Task: estimate the HSE06 result for Ag1 Bi1 O1 Se1 in P4/nmm.
Answer: heat of formation -0.66 eV atom⁻¹

Task: estimate the MACE-MPA-0 (machine-learned potential) result for Pb2 Se1 Te4 Zn3 in I4mm.
Answer: atomic volume 29.4 Å^3/atom

Q: What does LDA give for Mo1 Re1 Te4 in P-6m2?
A: The largest local magnetic moment (spin contribution) is 0.000 Bohr magnetons.

Q: What does r2SCAN give for Mo1 Pd1 V1 W1 in P4mm (P4mm ordered phase, 43% dissimilar pairs)?
A: The mass per unit volume is 12.17 g/cc and the ⟨d_NN⟩ is 2.654 Å.

Task: estimate the SevenNet-l3i5 (machine-learned potential) result for Co1 Ge3 Pd3 Zr2 in Amm2 (remark: doubtful: it relaxed to a cell whose proportions differ from the given one's by over 8%).
Answer: atomic volume 16.5 Å^3/atom

Q: What does HSE06 give for Al1 Ga4 In2 P7 in R3m (external pressure of 4.5 GPa)?
A: The atomic volume is 20.8 Å^3/atom.

Q: What does r2SCAN give for Pd2CuGa in P4/mmm (-0.8% biaxial strain in the (001) plane)?
A: The lattice strain perpendicular to the (001) planes is 1.108 %.

Q: What does r2SCAN give for Co3 Cr2 Ir3 in Fmmm (remark: doubtful)?
A: The electronic density of states near the Fermi level (within about 0.2 eV) is 0.775 states/eV per atom, the spin polarisation near the Fermi level is -50.08 % and the largest local magnetic moment (spin contribution) is 2.878 Bohr magnetons.

Q: What does WC give for double perovskite MgLa2GeO6 (under biaxial strain of -1% in the (0001) plane)?
A: The calculated energy gap is 4.35 eV.

Task: estimate the HSE06 result for RaPdCl6 in R-3m.
Answer: atomic volume 27.4 Å^3/atom

Task: estimate the HSE06 result for KLiCrO4 in I-4 (+2% biaxial strain in the (001) plane).
Answer: calculated energy gap 4.59 eV

Task: estimate the MACE-MPA-0 (machine-learned potential) result for Co3 Ni5 in I-4m2.
Answer: softest optical mode frequency at q = 0 (negative if unstable) 152.4 cm^-1

Q: What does HISS give for F2 Fe1 in I4/mmm?
A: The net spin moment is 0.00 μB per atom.
Experimentally, F2 Fe1 (amorphous) has a saturation moment per atom of 1.3 μB (film, approximate; saturated at high field, below 21 K, magnetization).

Task: estimate the r2SCAN result for Ba1 Ga2 Mg5 in Immm (remark: doubtful: it includes the strain energy of another functional's geometry).
Answer: heat of formation -0.26 eV atom⁻¹

Q: What does rev-vdW-DF2 give for Cu1 Fe1 Si1 in P63/mmc (remark: not the ground state)?
A: The net spin moment is 0.41 μB per atom.

Task: estimate the r2SCAN result for Ni3AuIn2 in P6/mmm (-2.4% biaxial strain in the (0001) plane).
Answer: lattice strain perpendicular to the (0001) planes 1.633 %

Q: What does TM give for In1 Mg2 O6 V1 in R3?
A: The directionally averaged hole effective mass (harmonic mean) is 1.223 mₑ.

Task: estimate the r2SCAN+rVV10 result for Pt2 Se5 Te1 Ti1 in P3m1 (remark: without LO-TO splitting).
Answer: highest Γ-point phonon frequency 293 cm^-1

Q: What does PBEsol give for Ga1 Pu1 Rh1 in P-62m (remark: not the ground state)?
A: The a is 6.929 Å, the c-axis lattice parameter is 3.948 Å, the mass per unit volume is 12.64 g/cc and the ⟨d_NN⟩ is 2.704 Å.

Q: What does optB88-vdW give for C2H9N4O4Bi in Cc (remark: doubtful)?
A: The directionally averaged hole effective mass (harmonic mean) is 3.464 mₑ.

Q: What does PET-OMat-S (machine-learned potential) give for As1 Hf1 Sb1 Zr1 in P3m1?
A: The heat of formation is -0.87 eV atom⁻¹.

Q: What does HSE06 give for B1 Ga3 In1 P5 in R3m (under biaxial strain of -2.25% in the (11-20) plane) (remark: doubtful: the cell may not be fully relaxed)?
A: The calculated energy gap is 0.84 eV.

Task: estimate the SCAN result for CrTi2SiC4 in P3m1 (on the lattice of WTi2SiC4).
Answer: electronic density of states near the Fermi level (within about 0.2 eV) 0.088 states/eV per atom, spin polarisation near the Fermi level 99.95 % and largest local magnetic moment (spin contribution) 2.197 Bohr magnetons

Task: estimate the TM result for In4Sb in P-3m1.
Answer: atomic volume 25.4 Å^3/atom